DFT (r2SCAN) gives Co₅Ge₇ (space group I4mm) an elastic shear modulus of 94.7 GPa, a Young's modulus (Y) of 238 GPa, a Poisson's ratio ν of 0.26, a density ρ of 8.16 g cm⁻³, a hydrostatic bulk modulus of 163 GPa and a universal elastic anisotropy (AU) of 0.13.
r2SCAN+rVV10 gives LaIrSb2 (space group Cmmm) an elastic shear modulus of 41.4 GPa, a Young's modulus (Y) of 109 GPa, a Poisson's ratio ν of 0.31, a density ρ of 9.46 g cm⁻³, a hydrostatic bulk modulus of 91.8 GPa and a universal elastic anisotropy (AU) of 4.4.
r2SCAN+U gives MnSc₂SnO₆ (space group R3) an elastic shear modulus of 73.0 GPa, a Young's modulus (Y) of 192 GPa, a Poisson's ratio ν of 0.32, a density ρ of 5.02 g cm⁻³, a hydrostatic bulk modulus of 173 GPa and a universal elastic anisotropy (AU) of 0.14.
r2SCAN+U gives CuNiTeO₆ (space group P4₂nm) an elastic shear modulus of 85.2 GPa, a Young's modulus (Y) of 222 GPa, a Poisson's ratio ν of 0.30, a density ρ of 6.27 g cm⁻³, a hydrostatic bulk modulus of 186 GPa and a universal elastic anisotropy (AU) of 1.8.
r2SCAN+U gives Sr₄Fe₃O₁₀ (space group I4/mmm) an elastic shear modulus of 85.2 GPa, a Young's modulus (Y) of 214 GPa, a Poisson's ratio ν of 0.25, a density ρ of 5.45 g cm⁻³, a hydrostatic bulk modulus of 145 GPa and a universal elastic anisotropy (AU) of 0.03.
r2SCAN+U predicts that AgNiF₃ (space group Pnma) has an elastic shear modulus of 26.0 GPa, a Young's modulus (Y) of 72.0 GPa, a Poisson's ratio ν of 0.38, a density ρ of 6.11 g cm⁻³, a hydrostatic bulk modulus of 103 GPa and a universal elastic anisotropy (AU) of 0.19.
r2SCAN+U predicts that MgMnTeO₆ (space group P312) has an elastic shear modulus of 77.9 GPa, a Young's modulus (Y) of 196 GPa, a Poisson's ratio ν of 0.26, a density ρ of 5.18 g cm⁻³, a hydrostatic bulk modulus of 126 GPa and a universal elastic anisotropy (AU) of 0.65.
DFT (r2SCAN) gives TiO2 (space group P3121) an elastic shear modulus of 10.6 GPa, a Young's modulus (Y) of 21.4 GPa, a Poisson's ratio ν of 0.01, a density ρ of 2.46 g cm⁻³, a hydrostatic bulk modulus of 7.3 GPa and a universal elastic anisotropy (AU) of 3.4. Measurements on TiO2 (P42/mnm) find a Poisson's ratio of 0.28 (296 K, purity 99.6%, sample density 4.01 g/cm3). Measurements on TiO2 (rutile, P42/mnm) find a shear modulus of 109.48 GPa (single crystal, 298 K, Hill average from single-crystal constants, Brillouin scattering), a density of 4.25 g/cm³ and a bulk modulus of 210.6 GPa (298 K, Reuss value from single-crystal elastic constants). Measurements on TiO2 (tetragonal) find a Young's modulus of 283 GPa.
DFT (r2SCAN) gives La₆AuIn₂ (space group P6̄2m) an elastic shear modulus of 16.1 GPa, a Young's modulus (Y) of 42.0 GPa, a Poisson's ratio ν of 0.31, a density ρ of 7.10 g cm⁻³, a hydrostatic bulk modulus of 35.5 GPa and a universal elastic anisotropy (AU) of 0.45.
DFT (r2SCAN) gives Pd₂PtAu₈ (space group C2/m) an elastic shear modulus of 34.0 GPa, a Young's modulus (Y) of 95.5 GPa, a Poisson's ratio ν of 0.41, a density ρ of 17.8 g cm⁻³, a hydrostatic bulk modulus of 169 GPa and a universal elastic anisotropy (AU) of 0.84.
DFT (r2SCAN) gives Ti₃Rh₄Cu (space group P4/mmm) an elastic shear modulus of 45.7 GPa, a Young's modulus (Y) of 128 GPa, a Poisson's ratio ν of 0.40, a density ρ of 9.09 g cm⁻³, a hydrostatic bulk modulus of 208 GPa and a universal elastic anisotropy (AU) of 4.6.
DFT (r2SCAN) gives HfCu₂P₂ (space group P3̄m1) an elastic shear modulus of 70.4 GPa, a Young's modulus (Y) of 181 GPa, a Poisson's ratio ν of 0.28, a density ρ of 8.03 g cm⁻³, a hydrostatic bulk modulus of 140 GPa and a universal elastic anisotropy (AU) of 0.38.
DFT (r2SCAN) gives NdRh₂Ge₂ (space group I4/mmm) an elastic shear modulus of 72.5 GPa, a Young's modulus (Y) of 184 GPa, a Poisson's ratio ν of 0.27, a density ρ of 9.11 g cm⁻³, a hydrostatic bulk modulus of 135 GPa and a universal elastic anisotropy (AU) of 0.28.
DFT (r2SCAN) predicts that MnNiP (space group P6̄2m) has an elastic shear modulus of 85.1 GPa, a Young's modulus (Y) of 213 GPa, a Poisson's ratio ν of 0.25, a density ρ of 6.79 g cm⁻³, a hydrostatic bulk modulus of 141 GPa and a universal elastic anisotropy (AU) of 0.02.
DFT (r2SCAN) gives Ti3FePd2Al3 (space group P-62m) an elastic shear modulus of 64.4 GPa, a Young's modulus (Y) of 168 GPa, a Poisson's ratio ν of 0.30, a density ρ of 6.07 g cm⁻³, a hydrostatic bulk modulus of 140 GPa and a universal elastic anisotropy (AU) of 0.07.
DFT (r2SCAN) gives YZnSn (space group P6₃/mmc) an elastic shear modulus of 49.0 GPa, a Young's modulus (Y) of 119 GPa, a Poisson's ratio ν of 0.22, a density ρ of 6.53 g cm⁻³, a hydrostatic bulk modulus of 68.2 GPa and a universal elastic anisotropy (AU) of 0.44.
DFT (r2SCAN) predicts that Fr₂NaScF₆ (space group Fm3̄m) has an elastic shear modulus of 17.6 GPa, a Young's modulus (Y) of 45.9 GPa, a Poisson's ratio ν of 0.30, a density ρ of 5.80 g cm⁻³, a hydrostatic bulk modulus of 39.0 GPa and a universal elastic anisotropy (AU) of 0.87.
r2SCAN+U gives NiAlW₂O₈ (space group P1) an elastic shear modulus of 96.1 GPa, a Young's modulus (Y) of 249 GPa, a Poisson's ratio ν of 0.30, a density ρ of 7.79 g cm⁻³, a hydrostatic bulk modulus of 203 GPa and a universal elastic anisotropy (AU) of 0.21.
DFT (r2SCAN) gives TbPtAl (space group Pnma) an elastic shear modulus of 38.7 GPa, a Young's modulus (Y) of 105 GPa, a Poisson's ratio ν of 0.36, a density ρ of 10.7 g cm⁻³, a hydrostatic bulk modulus of 122 GPa and a universal elastic anisotropy (AU) of 0.74.
DFT (r2SCAN) predicts that HfNbPd (space group P4/nmm) has an elastic shear modulus of 53.6 GPa, a Young's modulus (Y) of 144 GPa, a Poisson's ratio ν of 0.34, a density ρ of 11.6 g cm⁻³, a hydrostatic bulk modulus of 154 GPa and a universal elastic anisotropy (AU) of 0.41.
r2SCAN+rVV10 gives Ge₃Sb₂O₉ (space group P6₃/m) an elastic shear modulus of 30.2 GPa, a Young's modulus (Y) of 73.8 GPa, a Poisson's ratio ν of 0.22, a density ρ of 4.88 g cm⁻³, a hydrostatic bulk modulus of 43.6 GPa and a universal elastic anisotropy (AU) of 0.71.
DFT (r2SCAN) predicts that CaZnZr₂N₄ (space group Cmcm) has an elastic shear modulus of 103 GPa, a Young's modulus (Y) of 255 GPa, a Poisson's ratio ν of 0.24, a density ρ of 5.59 g cm⁻³, a hydrostatic bulk modulus of 164 GPa and a universal elastic anisotropy (AU) of 0.34.
DFT (r2SCAN) gives BaYZn₂Ge₂ (space group P6₃/mmc) an elastic shear modulus of 45.3 GPa, a Young's modulus (Y) of 110 GPa, a Poisson's ratio ν of 0.21, a density ρ of 5.88 g cm⁻³, a hydrostatic bulk modulus of 61.2 GPa and a universal elastic anisotropy (AU) of 0.18.
DFT (r2SCAN) predicts that Ba2Ir3O8 (space group C2/m) has an elastic shear modulus of 34.3 GPa, a Young's modulus (Y) of 94.0 GPa, a Poisson's ratio ν of 0.37, a density ρ of 8.27 g cm⁻³, a hydrostatic bulk modulus of 115 GPa and a universal elastic anisotropy (AU) of 2.2.
DFT (r2SCAN) gives SrCu₂F₈ (space group I4̄) an elastic shear modulus of 9.8 GPa, a Young's modulus (Y) of 26.8 GPa, a Poisson's ratio ν of 0.38, a density ρ of 4.27 g cm⁻³, a hydrostatic bulk modulus of 35.3 GPa and a universal elastic anisotropy (AU) of 0.48.
DFT (r2SCAN) gives ScMgZrAg (space group P4mm) an elastic shear modulus of 33.8 GPa, a Young's modulus (Y) of 87.5 GPa, a Poisson's ratio ν of 0.29, a density ρ of 5.26 g cm⁻³, a hydrostatic bulk modulus of 70.2 GPa and a universal elastic anisotropy (AU) of 0.83.
DFT (r2SCAN) predicts that Sr₂Ru₃O₁₀ (space group P1̄) has an elastic shear modulus of 28.9 GPa, a Young's modulus (Y) of 76.9 GPa, a Poisson's ratio ν of 0.33, a density ρ of 5.33 g cm⁻³, a hydrostatic bulk modulus of 61.8 GPa and a universal elastic anisotropy (AU) of 16.
DFT (r2SCAN) gives ThCr2Si2-type SrCo₂Si₂ an elastic shear modulus of 67.4 GPa, a Young's modulus (Y) of 159 GPa, a Poisson's ratio ν of 0.18, a density ρ of 5.26 g cm⁻³, a hydrostatic bulk modulus of 70.5 GPa and a universal elastic anisotropy (AU) of 1.7.
r2SCAN+rVV10 gives Cs3Na2SnP3 (space group Cmce) an elastic shear modulus of 13.0 GPa, a Young's modulus (Y) of 32.8 GPa, a Poisson's ratio ν of 0.26, a density ρ of 3.91 g cm⁻³, a hydrostatic bulk modulus of 23.0 GPa and a universal elastic anisotropy (AU) of 0.62.
r2SCAN+rVV10 predicts that AuIn₅Te₈ (space group C2) has an elastic shear modulus of 15.0 GPa, a Young's modulus (Y) of 38.5 GPa, a Poisson's ratio ν of 0.28, a density ρ of 6.13 g cm⁻³, a hydrostatic bulk modulus of 29.9 GPa and a universal elastic anisotropy (AU) of 0.93.
DFT (r2SCAN) predicts that Ti₆Bi₂N (space group P3̄m1) has an elastic shear modulus of 38.7 GPa, a Young's modulus (Y) of 104 GPa, a Poisson's ratio ν of 0.35, a density ρ of 7.91 g cm⁻³, a hydrostatic bulk modulus of 113 GPa and a universal elastic anisotropy (AU) of 0.62.
DFT (r2SCAN) predicts that YPd2Al5 (space group Immm) has an elastic shear modulus of 51.5 GPa, a Young's modulus (Y) of 134 GPa, a Poisson's ratio ν of 0.30, a density ρ of 5.11 g cm⁻³, a hydrostatic bulk modulus of 108 GPa and a universal elastic anisotropy (AU) of 0.12.